Formula; Space group; Case; Theory; Nitrogen vacancy energy E_vac with the random-phase approximation (RPA) correction [eV]
Ca₅B₃N₆; Im-3m; neutral N vacancy (V_N); r2SCAN with the RPA's correction; 2.71